A Zn atom (bonded to 4 O; 3.82 Å from the defect) at an O vacancy holding two H (charge 0; as two H on metals; the missing O was bonded to 1 In, 1 Ga and 2 Zn; nearest metals Ga at 1.9 Å, Zn at 2.2 Å, In at 2.4 Å, Zn at 2.5 Å and Ga at 3.5 Å) in a-InGaZnO4 (cooling rate 3 K/ps) was studied in HSE06 on r2SCAN geometries (remark: such values missed their lab check; a learned potential made the glass; the sign means little, as η is near 1), where its ⁶⁷Zn quadrupole coupling constant (C_Q) equals 32.3 MHz.